Simulation summary

CuCsSe (Cmcm) / DFT-HSE06 / calculated direct band gap 2.61 eV
HgZnSe$_4$C$_4$N$_4$ (I$\bar{4}$) / DFT-HSE06 / calculated direct band gap 3.64 eV
In$_2$LaLiI$_6$ (R3) / r2SCAN+rVV10 / calculated direct band gap 2.88 eV
chalcopyrite GaAs$_{0.5}$P$_{0.5}$ (I$\bar{4}$2d) / DFT-HSE06 / calculated direct band gap 2.06 eV [observed: GaAs0.5P0.5 (alloy, F-43m): smallest direct gap = 2.04 eV (polycrystal, 1e+17 carriers per cm³, 300 K, electroreflectance)]
Zr$_2$NaN$_3$ (C2/m) / DFT-HSE06 / calculated direct band gap 1.82 eV
ZnI$_2$O$_6$ (P2$_1$) / DFT-HSE06 / calculated direct band gap 4.79 eV
Bi2S3 (Pnma) / DFT-HSE06 / calculated direct band gap 1.87 eV
Ge$_2$N$_3$H (Cmc2$_1$) / DFT-HSE06 / calculated direct band gap 4.74 eV
olivine-type ZnLi$_2$I$_4$ / r2SCAN+rVV10 / calculated direct band gap 3.75 eV
SnNaP (P3m1) / DFT-HSE06 / calculated direct band gap 1.93 eV
SrCeV2O8 (I-4m2) / DFT-HSE06 / calculated direct band gap 3.09 eV
TiBiBO$_5$ (P2$_1$/c) / DFT-HSE06 / calculated direct band gap 4.19 eV / calculated energy gap including spin-orbit interaction 3.88 eV
AsPO$_4$ (P2$_1$) / DFT-HSE06 / calculated direct band gap 5.90 eV / crystallographic density D$_x$ 3.50 g/cm³ / energy relative to competing phases 13 meV per atom
CsNaBe₂Cl₆ (P1, triclinic) / DFT-HSE06 / calculated direct band gap 7.24 eV
SnNaF$_3$ (P6$_3$mc) / DFT-HSE06 / calculated direct band gap 5.53 eV
LiAlC$_2$N$_4$ (C2/m) / DFT-HSE06 / calculated direct band gap 5.13 eV / crystallographic density D$_x$ 2.41 g/cm³ / energy relative to competing phases 85 meV per atom
SnMg$_2$SiP$_4$ (I$\bar{4}$) / DFT-HSE06 / calculated direct band gap 2.34 eV
K3NaP2O6F2 (P-3m1) / DFT-HSE06 / calculated direct band gap 6.62 eV
Cu$_2$BaO$_2$ (Fmmm) / DFT-HSE06 / calculated direct band gap 1.77 eV / crystallographic density D$_x$ 6.51 g/cm³ / energy relative to competing phases 161 meV per atom
Rb$_8$Ge$_3$S$_8$ (Cm) / r2SCAN+rVV10 / calculated direct band gap 2.15 eV
YAs$_2$P$_3$ (P2$_1$/m) / DFT-r2SCAN / calculated direct band gap 0.70 eV
MoBeSr$_2$N$_4$ (I$\bar{4}$) / DFT-PBE / calculated direct band gap 2.18 eV
BaNdGaO4 (P212121) / DFT-HSE06 (remark: 4f levels left out) / calculated direct band gap 5.49 eV
Zn$_2$CaAs$_2$ (P$\bar{3}$m1) / DFT-HSE06 / calculated direct band gap 1.23 eV / crystallographic density D$_x$ 5.04 g/cm³ [observed: density = 5.06 g/cm³ (CaAl2Si2 type, X-ray density, X-ray diffraction)]